When crystalline W3TiN4 on amorphous Al2O3 is calculated with r2SCAN meta-GGA (remark: a learned potential made the glass), the work function of the separated electrode is 4.889 eV and the rigid work of separation is 1.342 J m-2.
When the crystalline W$_{3}$Mo/Al$_{2}$O$_{3}$ interface is calculated with r2SCAN meta-GGA (remark: a learned potential made the glass), the work function of the separated electrode is 4.658 eV and the rigid work of separation is 2.138 J m-2.
When the crystalline W$_{3}$Cr/Al$_{2}$O$_{3}$ interface, with 4.5 O/nm² at the interface is calculated with r2SCAN meta-GGA (remark: a learned potential made the glass), the work function of the separated electrode is 5.154 eV and the rigid work of separation is 2.026 J m-2.
When Ta3Pt on amorphous HfSiO4 is calculated with r2SCAN meta-GGA (remark: a learned potential made the glass), the work function of the separated electrode is 4.137 eV and the rigid work of separation is 1.915 J m-2.
When the largely disordered Tc$_{3}$Ca/ZrO$_{2}$ interface, with 2 O/nm² at the interface is calculated with r2SCAN meta-GGA (remark: a learned potential made the glass), the work function of the separated electrode is 3.148 eV and the rigid work of separation is 3.558 J m-2.
When the Zr$_{3}$Zn/HfO$_{2}$ interface is calculated with r2SCAN meta-GGA (remark: a learned potential made the glass), the work function of the separated electrode is 3.395 eV and the rigid work of separation is 3.330 J m-2.
When largely disordered MoTl on amorphous HfSiO4 with 2 O/nm² between them is calculated with r2SCAN meta-GGA (remark: a learned potential made the glass), the work function of the separated electrode is 3.965 eV and the rigid work of separation is 0.997 J m-2.
When the crystalline Nb$_{3}$AlN$_{4}$/HfO$_{2}$ interface, with 2 O/nm² at the interface is calculated with r2SCAN meta-GGA (remark: a learned potential made the glass), the work function of the separated electrode is 4.526 eV and the rigid work of separation is 3.388 J m-2.
We ran r2SCAN meta-GGA on the crystalline Mg$_{3}$Mo/ZrO$_{2}$ interface (remark: a learned potential made the glass) and found that its work function of the separated electrode is 3.533 eV and its rigid work of separation is 2.668 J m-2.
When the Nb/HfSiO$_{4}$ interface is calculated with r2SCAN meta-GGA (remark: a learned potential made the glass), the work function of the separated electrode is 3.687 eV and the rigid work of separation is 2.272 J m-2.
When the crystalline NiRu/ZrO$_{2}$ interface is calculated with r2SCAN meta-GGA (remark: a learned potential made the glass), the work function of the separated electrode is 4.991 eV and the rigid work of separation is 1.397 J m-2.
We ran r2SCAN meta-GGA on the crystalline Al/HfSiO$_{4}$ interface, with 2 O/nm² at the interface (remark: a learned potential made the glass) and found that its work function of the separated electrode is 4.186 eV and its rigid work of separation is 1.523 J m-2.
We ran r2SCAN meta-GGA on crystalline Ta3ZrN4 on amorphous Al2O3 (remark: a learned potential made the glass) and found that its work function of the separated electrode is 4.590 eV and its rigid work of separation is 1.019 J m-2.
We ran r2SCAN meta-GGA on crystalline Cu on amorphous HfO2 with 2 O/nm² between them (remark: a learned potential made the glass) and found that its work function of the separated electrode is 5.826 eV and its rigid work of separation is 1.962 J m-2.
When Pt3Mn on amorphous ZrO2 is calculated with r2SCAN meta-GGA (remark: a learned potential made the glass), the work function of the separated electrode is 5.042 eV and the rigid work of separation is 1.941 J m-2.
We ran r2SCAN meta-GGA on the crystalline Mo$_{3}$VC$_{4}$/Al$_{2}$O$_{3}$ interface (remark: a learned potential made the glass) and found that its work function of the separated electrode is 4.224 eV and its rigid work of separation is 0.841 J m-2.